Computed values

Task: estimate the hybrid DFT (HSE06) result for As on Si's site next to B on Si's site in α-quartz SiO2 (space group P3221) (charge +1, spin 1/2, about C1 symmetry, nucleus: O with 2 Si at 1.61 to 1.63 Å, 4.72 Å from the atom with the most spin) (remark: HSE06, which gave the structure, may spread the hole too far).
Answer: smallest-magnitude principal value of the ¹⁷O hyperfine tensor -3.12 MHz, ¹⁷O HFC principal value A_ii (second largest in magnitude) -3.33 MHz, largest-magnitude principal value of the ¹⁷O hyperfine tensor -8.89 MHz and core correction A_1c to the ¹⁷O Fermi-contact hyperfine coupling 1.38 MHz

Task: estimate the hybrid DFT (HSE06) result for a Mo_Hf center in baddeleyite-type hafnium oxide (charge -1, spin 3/2, about C1 symmetry, nucleus: O with 2 Hf at 2.02 to 2.10 Å and 1 Mo at 2.11 Å, 2.11 Å from the atom with the most spin).
Answer: smallest-magnitude principal value of the ¹⁷O hyperfine tensor -0.05 MHz, ¹⁷O HFC principal value A_ii (second largest in magnitude) 2.11 MHz, largest-magnitude principal value of the ¹⁷O hyperfine tensor 5.00 MHz and core correction A_1c to the ¹⁷O Fermi-contact hyperfine coupling 0.97 MHz